When diamond(111), with one H on each top C atom, after adsorbing 2.3 H per nm² (0.88 nm² cell) is calculated with HSE06//r²SCAN+rVV10 (remark: a rebuilt layer, which a real surface needn't reach; r2SCAN+rVV10 missed its lab check on level shifts), the HOMO level of the slab's upper half relative to vacuum is -4.19 eV and the LUMO level of the upper half of the slab relative to vacuum is -0.72 eV.
When Li on Zn's site next to Li on Zn's site in InGaZnO4 (P2/m) (Ga and Zn ordered in rows, charge -1, spin 1/2, about Cs symmetry, nucleus: Zn with 4 O at 1.96 to 2.03 Å, 4.11 Å from the atom with the most spin, mean of 2 alike) is calculated with HSE (remark: the isotropic part lacks core polarization), the isotropic hyperfine coupling constant of ⁶⁷Zn is -1.13 MHz and the ⁶⁷Zn dipolar hyperfine coupling T (A∥ = a_iso + 2T) is 0.19 MHz.
When a Mo atom (in Cl3Mo; bonded to 3 Cl, and to 3 Si of the surface) of reacted MoCl5 (split into Cl3Mo (on Si) and 2 × Cl (on Si)) on bare Si(100), with buckled dimers (p(2×2)) (coverage 0.85 per nm²) is calculated with r²SCAN ΔSCF on r²SCAN+rVV10 geometries (remark: not checked against measurements; other products may be lower; about the mean of a spin-split line; less sure for a transition metal in a compound), the core-level Mo 3d5/2 binding-energy shift relative to Mo bonded to 6 C in gaseous hexacarbonylmolybdenum is -1.53 eV, the initial-state part of the Mo 3d5/2 shift (relative to Mo bonded to 6 C in gaseous hexacarbonylmolybdenum) is 0.97 eV and the final-state (screening) part of the Mo 3d5/2 shift (relative to Mo bonded to 6 C in gaseous hexacarbonylmolybdenum) is -2.50 eV.
When Ru substituting for Al (Ru_Al) in aluminum nitride (charge +2, spin 1/2, about Cs symmetry, nucleus: Al with 4 N at 1.86 to 1.96 Å, 3.05 Å from the atom with the most spin, mean of 2 alike) is calculated with HSE (remark: the isotropic part lacks core polarization), the isotropic component of the aluminum-27 hyperfine interaction is 4.25 MHz and the axial part b of the aluminum-27 hyperfine interaction (A∥ = A_iso + 2b) is 1.08 MHz.